DFT results

single Mo adatom on the Co(0001) surface whose outermost layer is one-quarter Al
functional: RPBE
remark: the added element's arrangement is assumed
energy change on swapping places with a surface atom: -0.059 eV

single Mo adatom on the Cu(100) surface
functional: r2SCAN+rVV10
energy change on swapping places with a surface atom: -0.514 eV

isolated W adatom on one Pt layer pseudomorphic with Ru(0001)
functional: r2SCAN+rVV10
remark: the added element's arrangement is assumed
energy change on swapping places with a surface atom: -2.779 eV

single Cu adatom on the W(110) surface whose outermost layer is one-quarter Sb
functional: r2SCAN+rVV10
remark: the added element's arrangement is assumed
energy change on swapping places with a surface atom: -1.308 eV

single Mo adatom on the Ir(100) surface
functional: r2SCAN+rVV10
energy change on swapping places with a surface atom: -0.042 eV